{"compound": "SrHfSb2O8", "space_group": "P-3m1", "method": "HSE06+BSE", "median optical transition energy E_med [eV]": 7.805}
{"compound": "AlInIr2O8", "space_group": "P-1, triclinic", "method": "DFT-PBEsol", "DOS near EF (about ±0.4 eV) [states/eV per atom]": 0.494}
{"compound": "Al3Co2Cu", "space_group": "I4/mmm, tetragonal", "system": "+6.75% shear deformation between [100] and [001]", "method": "rev-vdW-DF2", "DOS near EF (about ±0.4 eV) [states/eV per atom]": 0.505}
{"compound": "Al3Ni2", "space_group": "I4/mmm, tetragonal", "method": "DFT-PBEsol", "volume [A^3/atom]": 12}
{"compound": "GeSi2", "space_group": "P-3m1", "method": "r2SCANh", "calculated smallest direct gap [eV]": 1.314}
{"compound": "AgBaBiPdSb", "space_group": "Pma2, orthorhombic", "system": "under an applied pressure of 6 GPa", "method": "SCAN+rVV10", "DOS near EF (about ±0.4 eV) [states/eV per atom]": 0.352}
{"compound": "Al2FeNi", "space_group": "P4/mmm, tetragonal", "method": "DFT-r2SCAN", "remark": "without LO-TO splitting", "maximum zone-center phonon frequency (no LO-TO splitting) [cm-1]": 405}
{"compound": "SSe3SnTi", "space_group": "Pm, monoclinic", "method": "rev-vdW-DF2", "DOS near EF (about ±0.2 eV) [states/eV per atom]": 0.280}
{"compound": "Au3InMg4", "space_group": "P4/mmm, tetragonal", "method": "DFT (LDA)", "DOS near EF (about ±0.2 eV) [states/eV per atom]": 0.306}
{"compound": "Co2Fe4NiPd", "space_group": "Amm2, orthorhombic", "method": "BLYP", "magnetization M [μ_B/atom]": 1.8}
{"compound": "Ag2STe2", "space_group": "C2/m, monoclinic", "method": "DFT-r2SCAN", "shortest S nearest-neighbour distance [Å]": 2.427, "longest S bond length in the first coordination shell [Å]": 2.704}
{"compound": "Ti2SnPtTe8", "space_group": "P2/m", "method": "r2SCAN+D3(BJ)", "average distance from the Te site to its 3 nearest neighbors [Å]": 2.803}
{"compound": "C9H6FeO8", "space_group": "P-1, triclinic", "system": "under an applied pressure of 0.5 GPa", "method": "HSE06+D3(BJ)", "calculated smallest direct gap [eV]": 3.683}
{"compound": "MnIn2S2Se2", "space_group": "C2", "system": "spins 120° spiral", "method": "DFT-PBEsol", "calculated E_gap [eV]": 0.8}
{"compound": "Nb3O10V", "space_group": "P1, triclinic", "method": "DFT-PBEsol", "volume [A^3/atom]": 12}
{"compound": "GaIn2Sb3", "space_group": "C2/m, monoclinic", "system": "chemically ordered, Immm", "method": "DFT-r2SCAN", "DOS near EF (about ±0.4 eV) [states/eV per atom]": 0.551}
{"compound": "Ge2HfMo2Ta", "space_group": "P4mm, tetragonal", "method": "PET-OMAD-S (machine-learned potential)", "volume [A^3/atom]": 16}
{"compound": "Al4Ni7Sn", "space_group": "P-3m1, trigonal", "method": "DFT-r2SCAN", "lowest ω_opt(Γ) (< 0 if imaginary) [cm-1]": 76.85}
{"compound": "P2Rh2Y", "space_group": "P4/nmm, tetragonal", "system": "-1% [001] uniaxial strain", "method": "EV93", "DOS near EF (about ±0.2 eV) [states/eV per atom]": 0.522}
{"compound": "Mo2ReS4Se2", "space_group": "Cm, monoclinic", "system": "under an applied pressure of 4 GPa", "method": "r2SCAN+rVV10", "DOS near EF (about ±0.2 eV) [states/eV per atom]": 0.523}
{"compound": "ScPtCo2", "space_group": "P4/mmm", "method": "SevenNet-0 (machine-learned potential)", "remark": "doubtful: it relaxed to a cell whose proportions differ from the given one's by over 8%", "GH [GPa]": 31.58, "Hill-averaged Young's modulus [GPa]": 88.35, "elastic stiffness coefficient c11 [GPa]": 176.4, "elastic stiffness coefficient c12 [GPa]": 160.5, "elastic stiffness coefficient c13 [GPa]": 113.6, "elastic stiffness coefficient c33 [GPa]": 187.2}
{"compound": "BaGa2Zn", "space_group": "Cmcm, orthorhombic", "method": "r2SCAN+SOC", "formation energy from the elements [eV/atom]": -0.4}
{"compound": "scandium trichloride", "space_group": "Pmmn, orthorhombic", "system": "at the lattice parameters of YCl3", "method": "HSE06+D3", "calculated smallest direct gap [eV]": 4.480, "median optical transition energy E_med [eV]": 9.527}
{"compound": "ordered Ge0.75Si0.25C", "space_group": "P-6m2, hexagonal", "system": "+2% [11-20] uniaxial strain", "method": "evGW@r2SCAN", "calculated E_gap [eV]": 2.2}
{"compound": "BiO4Sc", "space_group": "Cmmm, orthorhombic", "method": "MN12-SX", "calculated smallest direct gap [eV]": 2.170, "median optical transition energy E_med [eV]": 8.552}
{"compound": "CuIr2Zr3", "space_group": "P4/mmm, tetragonal", "method": "MS0", "DOS near EF (about ±0.2 eV) [states/eV per atom]": 0.659}
{"compound": "manganese distannide", "space_group": "I4/mmm, tetragonal", "method": "MS-B86bl", "remark": "not the ground state", "magnetization M [μ_B/atom]": 1.3}
{"compound": "Pd5In", "space_group": "C2/m", "method": "PET-OMat-S (machine-learned potential)", "remark": "without LO-TO splitting", "maximum zone-center phonon frequency (no LO-TO splitting) [cm-1]": 197}
{"compound": "CrNaSe2", "space_group": "P-3m1, trigonal", "method": "DFT-HSE06", "calculated E_gap [eV]": 1.5}
{"compound": "BaMoSe3", "space_group": "P63/mmc, hexagonal", "method": "DFT (LDA)", "remark": "doubtful: it includes the strain energy of another functional's geometry", "formation energy from the elements [eV/atom]": -1.0}
{"compound": "C2CrMo2N2Nb", "space_group": "P-3m1, trigonal", "system": "-1.5% [11-20] uniaxial strain", "method": "DFT-r2SCAN", "unit-cell edge length a [Å]": 2.868, "c [Å]": 22.48, "density [g/cm³]": 8.143, "mean nearest-neighbour distance [Å]": 2.130, "shortest N nearest-neighbour distance [Å]": 2.074, "longest N bond length in the first coordination shell [Å]": 2.216}
{"compound": "Hf3NiP", "space_group": "Cmcm, orthorhombic", "method": "PET-OMAD-S (machine-learned potential)", "compression modulus [GPa]": 137}